Simulation summary

- V6CrPt (space group Amm2): r2SCAN modulus of the Cr atomic spin moment with SO coupling 1.49 Bohr magnetons, net spin moment with SOC 0.36 μB per formula unit
- CrTaMoO6 (space group C2/c): r2SCAN+U modulus of the Cr atomic spin moment with SO coupling 2.43 Bohr magnetons, modulus of the Mo atomic spin moment with SO coupling 1.20 Bohr magnetons, net spin moment with SOC 5.00 μB per formula unit